{"compound": "AlN(000-1) with adsorbed H", "system": "reaction In(CH3)3(g) + H* → In(CH3)2* + CH4(g) (exchange with a surface group; the molecule's C atom bonds to the surface group's H atom, and the rest of the molecule stays on the surface) at a surface N atom, θ_H = 0.75 ML, cell area 1.00 nm²", "method": "HSE06-D3(BJ)//r2SCAN+rVV10", "remark": "not checked against measurements", "reactant adsorption energy (negative if bound) [eV]": -1.97, "reaction energy with both reactants and products at infinite separation [eV]": -1.46, "reaction energy from separated reactants to adsorbed products, before desorption [eV]": -1.70, "desorption energy of the volatile product [eV]": 0.24}
{"compound": "interstitial H in amorphous In-Ga-Zn oxide (In:Ga:Zn = 1:3:2)", "system": "168-atom sample no. 4", "method": "DD-PBE0", "remark": "a learned potential made the glass; the activation energy is too high, to judge by measurements", "long-range migration barrier from the lowest-energy site, charge state +1 [eV]": 1.32}
{"compound": "a-Si3N4 (4.3 NH2/nm², 4.3 NH/nm²) after the reaction N-H* + MoF6 → N-MoF5* + HF", "system": "H2 adsorbed, 1.16 nm² periodic slab model", "method": "transition-state theory on HSE06-D3(BJ)//r2SCAN+rVV10", "remark": "not checked against measurements; one patch of a glass that a learned potential made; the precursor's own reaction is doubtful; the slab has a lower form", "Arrhenius activation energy for molecular desorption (250 °C) [eV]": 0.01, "decadic logarithm of the molecular desorption rate constant in s⁻¹ at 150 °C": 12.4, "decadic logarithm of the molecular desorption rate constant in s⁻¹ at 250 °C": 12.5, "decadic logarithm of the molecular desorption rate constant in s⁻¹ at 350 °C": 12.5, "decadic logarithm of the molecular desorption rate constant in s⁻¹ at 450 °C": 12.5}
{"compound": "bare Ir(111)", "system": "O atom (in C6H5CoO; bonded to C) of the adsorbed product of the step CoCp(CO)2 → Co(C5H5)(CO)* + CO*, coverage 0.98 per nm²", "method": "r2SCAN+rVV10", "remark": "the product may have lower forms", "bonded O–C distance [angstrom]": 1.18, "vertical distance above the highest heavy atom of the adsorbate-free surface [angstrom]": 2.9}
{"compound": "the reaction SiF* → F* + Si* on Rh(211)", "method": "RPBE//rev-vdW-DF2", "activation energy (Ea) relative to the adsorbed reactant state [eV]": 1.76}
{"compound": "gas-phase reaction PH2Ph → PH + C6H6", "method": "PBE0-D3(BJ)", "remark": "not checked against measurements; a structure keeps a stray imaginary mode", "heat of reaction at 298 K (ΔH, negative if exothermic) [kJ mol⁻¹]": 195.6, "reaction entropy change at 298 K, 1 bar [J/(mol K)]": 119}
{"compound": "α-quartz silicon dioxide", "system": "interstitial Cu", "method": "DD-RSH-CAM", "remark": "a lower state may be missing; less sure for a partly filled d or f shell; the host's gap may be too wide; this method missed its lab check", "charge-state transition level (2+/1+) referenced to the VBM [eV]": 4.50, "charge-state transition level (2+/1+) under the CBM [eV]": 6.43, "charge-state transition level (1+/1−) referenced to the VBM [eV]": 8.61, "charge-state transition level (1+/1−) under the CBM [eV]": 2.31}
{"compound": "isolated Ru adatom on a pseudomorphic Rh monolayer on Cu(111)", "method": "transition-state theory on PBEsol", "remark": "not checked against measurements; functionals disagree on its spin; the added element's arrangement is assumed; the prefactor is assumed, and may be tenfold off", "adatom hop rate per path along the easy diffusion direction at 25 °C [s⁻¹]": 2.2e+09, "adatom hop rate per path along the easy diffusion direction at 100 °C [s⁻¹]": 1.4e+10, "adatom hop rate per path along the easy diffusion direction at 250 °C [s⁻¹]": 1.2e+11, "adatom hop rate per path along the easy diffusion direction at 400 °C [s⁻¹]": 4.2e+11}
{"compound": "non-crystalline Ga-Zn oxide of metal composition Ga:Zn = 2:1", "system": "Ga atom (neighbours O at 1.82, 1.87 and 1.89 Å; H at 1.57 Å; nearest metal Ga at 2.85 Å; 1.57 Å from the defect) at an O vacancy holding one H (charge +1; as H on metal; the missing O was bonded to 2 Ga and 1 Zn; nearest metals Ga at 1.8 Å, Zn at 2.0 Å, Ga at 2.5 Å, Zn at 3.1 Å and Ga at 3.3 Å)", "method": "LAK on r2SCAN geometries", "remark": "such values missed their lab check; a learned potential made the glass", "NQCC C_Q for Ga-71 [MHz]": 21.1, "EFG asymmetry parameter η": 0.70}
{"compound": "the reaction cyclo[C(C(C)(CH))CHCHC(CH2)CHCH]* + O* → cyclo[C(C(C)2)CHCHC(CH2)CHCH]* + OH* on Ru(0001)", "method": "RPBE//rev-vdW-DF2", "ETS − EIS, with the reactants adsorbed separately as the initial state [eV]": 1.57}
{"compound": "hydroxylated m-HfO2(001) at a bridging OH coverage of 7.6 nm⁻²", "system": "surface Hf atom (bonded to 6 O; 1.2 Å below the surface's top heavy atom; one of 4 alike)", "method": "HSE06 ΔSCF on r2SCAN+rVV10 geometries", "remark": "its lab check passed, but had no case like this; its calibration, in a metal, may not carry over; less sure for a transition metal in a compound", "Hf 4f7/2 core ionization energy (vacuum-level reference, calibrated using one measured peak) [eV]": 21.38}
{"compound": "CrB-type AlHf", "space_group": "No. 63", "system": "DFT-r2SCAN optimised structure, a0 < c0 < b0", "method": "r²SCAN", "product of bulk resistivity and electron mean free path for current along a, with constant mean free path [×10⁻¹⁶ Ω m²]": 7.08, "b-axis ρ₀λ figure of merit in the constant-mean-free-path approximation [×10⁻¹⁶ Ω m²]": 21.3, "ρλ along the c axis at constant λ [×10⁻¹⁶ Ω m²]": 20.0, "resistivity times electron mean free path (same λ for all states, from the directional mean of the conductivity) [×10⁻¹⁶ Ω m²]": 12.6}
{"compound": "gas-phase dissociative ionization e⁻ + SiH2(iPr) → SiH2⁺ + iPr + 2 e⁻", "method": "B2GP-PLYP-D3(BJ)//ωB97X-D3(BJ)", "remark": "not checked against measurements", "thermochemical threshold Eth(0 K) [eV]": 11.37}
{"compound": "boron nitride", "space_group": "No. 216", "system": "glide on (111) with slip vector 1/6[11-2], slip between the narrowly spaced planes (glide set), 10×10²⁰ valence-band holes per cubic centimetre", "method": "HSE06 on r2SCAN geometries", "remark": "not checked against measurements", "γus (normal relaxation only) [mJ/m²]": 3155, "GSFE at full slip (normal relaxation only) [mJ/m²]": 204}
{"compound": "zinc(II) oxide", "system": "Cr replacing Zn", "method": "DD-RSH-CAM", "r_min(Cr–O), charge state q = +3 [angstrom]": 1.77, "off-center distance of the Cr dopant, charge state +3 [angstrom]": 0.01, "r_min(Cr–O), charge state q = +2 [angstrom]": 1.77, "off-center distance of the Cr dopant, charge state +2 [angstrom]": 0.00, "r_min(Cr–O), charge state q = +1 [angstrom]": 1.87, "off-center distance of the Cr dopant, charge state +1 [angstrom]": 0.07}
{"compound": "bare (100) face of TiN", "system": "reaction [C2H6N]* + Ru(C6H6)(chd) → [C2H6N]Ru(C6H6)* + chd (Ru(C6H6)(chd) = (benzene)(1,3-cyclohexadiene)ruthenium) at a full inhibitor layer of bis(dimethylamino)dimethylsilane (bound by SiMe2(NMe2)2 → SiC4H12N* + C2H6N*; 1.1 per nm²), less one molecule per cell,, surface cell area 1.78 nm², p = 10 Pa", "method": "transition-state theory on rev-vdW-DF2//r2SCAN+rVV10", "remark": "not checked against measurements; from a constrained structure, not a true saddle; its electronic state is in doubt; the final products' energy is unknown; with estimated vibrations", "log10 of the net turnover frequency in s⁻¹ at 150 °C, neglecting competing reactions": -37.8, "log10 of the net turnover frequency in s⁻¹ at 250 °C, neglecting competing reactions": -30.8, "log10 of the net turnover frequency in s⁻¹ at 350 °C, neglecting competing reactions": -26.0}